First-principles data

Crystal	Symmetry	Functional	E_form [eV per atom]
trigonal InGaSeS	P3m1	r²SCAN+rVV10	-0.64